{"compound": "BeHg6Te7", "space_group": "R3m", "method": "r2SCAN", "lowest Γ-point phonon frequency excluding acoustic modes (imaginary reported as negative) [1/cm]": 13.88}
{"compound": "Mg2Al2S2Se3", "space_group": "P-3m1", "system": "-4.5% uniaxial strain along [1-100]", "method": "rVV10", "lowest Γ-point phonon frequency excluding acoustic modes (imaginary reported as negative) [1/cm]": 35.88}